Calculated properties

At the r²SCAN level, Y2OS2 (C2/m) shows a net magnetic moment μ of 0.00 Bohr magnetons per atom.